PBEsol ΔSCF on r2SCAN+rVV10 geometries gives a surface Ti atom (bonded to 5 O, and to O of the adsorbate; 1.5 Å below the adsorbate-free surface's top heavy atom) beside the adsorbed product of the step O-H* + Ti(OMe)4 → O-Ti(OMe)3* + MeOH on surface-hydroxylated anatase TiO2(001) (4.7 OH_t/nm²) (coverage 0.78 per nm²) (remark: its lab check passed, but had no case like this; the real surface's full reconstruction is left out; its calibration, in a metal, may not carry over; the product may have lower forms; less sure for a transition metal in a compound) a BE(Ti 2p3/2) relative to E_vac of the surface prior to adsorption (single-line experimental calibration) of 462.93 eV.

PBEsol ΔSCF on r2SCAN+rVV10 geometries predicts that a surface Ti atom (bonded to H and 9 Ti; level with the adsorbate-free surface's top heavy atom; one of 2 alike) beside the adsorbed product of the step H2O → OH* + H* (H2O dissociates at a bond to H) on bare Ti(0001) surface (coverage 0.84 per nm²) (remark: its lab check passed, but had no case like this; the product may have lower forms) has a Ti 2p3/2 BE (vs. EF, one-point calibration to experiment) of 453.74 eV and a Ti 2p3/2 chemical shift referenced to the substrate's own Ti 2p3/2 line of 0.00 eV.